rhombohedral ZrWSiN [R3m, #160], at 10 GPa / r²SCAN+SOC / density of states N(E) averaged over approximately EF ± 0.2 eV: 0.539 states/eV per atom / average band velocity magnitude at EF: 3.860 10⁵ m/s
rhombohedral LiCuCl₂ [R3̄m, #166] / PW91 / electron band mass: 0.38 m_0
In2TeS [Fmmm], -1.6% biaxial strain in the (001) plane / GGA-PBEsol / theoretical VBM–CBM gap: 0.00 eV
tetragonal Fe₂CoNi [P4mm, #99], uniaxial strain ε = +3% along [110] / GGA-PBEsol / avg. transverse strain εT: -0.737 %